crystal & symmetry & case & theory & remark & work function [eV] & measured \\
\hline
PtGe2 & Pnnm & (001) surface, 11.7 Å film & DFT-PBEsol & - & 4.6 & - \\
hexagonal Co3Si & P63/mmc, hexagonal & (0001) surface, 7.9-Å-thick slab & DFT-PBEsol & - & 5.0 & - \\
orthorhombic VTiSi4 & F222, orthorhombic & (110) surface, 6.1-Å-thick slab & DFT-PBE & - & 4.2 & - \\
rhombohedral Co9MoTa2 & R-3m, rhombohedral & (0001) surface, 18.4-Å-thick slab & DFT-r2SCAN & - & 5.0 & - \\
orthorhombic CrTi2N3 & Immm, orthorhombic & (001) surface, 8.8-Å-thick slab & DFT-PBEsol & - & 3.4 & - \\
ReWS4 & - & sheet & SCAN & - & 4.5 & - \\
tetragonal Al2NiMn & P4/mmm, tetragonal & (110) surface, 9.9-Å-thick slab & DFT-PBEsol & - & 4.7 & - \\
WNbTe4 & - & phosphorus-for-tellurium substitution (next to 1 Nb and 2 W) in a sheet, in-plane biaxial strain ε = +3%, substitution fraction 1/24 & DFT-PBEsol & doubtful & 4.9 & - \\
tetragonal TeSe & P4/mmm, tetragonal & (110) surface, 8.6-Å-thick slab & DFT-PBEsol & - & 4.5 & - \\
tetragonal AgZrGe & I4/mmm, tetragonal & (001) surface, 14.3-Å-thick slab & DFT-PBEsol & - & 3.6 & - \\
SnCa2Ge & - & (010) film, thickness ≈ 9 Å, indices referred to the ordered cell, Li substituted for the outermost Ca & DFT-PBEsol & doubtful & 3.8 & - \\
rhombohedral Ca2P & R-3m, rhombohedral & (10-11) surface, 3.5-Å-thick slab & DFT-PBEsol & - & 3.0 & - \\
tetragonal ZnNiCaP2 & I-4m2, tetragonal & (100) surface, 7.7-Å-thick slab & DFT-PBEsol & - & 3.7 & - \\
WC-type NbN & P-6m2 & (11-20) surface, 5.9 Å film & DFT-PBEsol & - & 4.1 & NbN (phase not stated): work function 3.92 eV \\
orthorhombic NbHf2N3 & Cmcm, orthorhombic & (001) surface, 8.9-Å-thick slab & r2SCAN+rVV10 & - & 2.3 & - \\
trigonal TiMnSb2 & P-3m1, trigonal & (11-20) surface, 4.0-Å-thick slab & DFT-PBE & - & 5.0 & - \\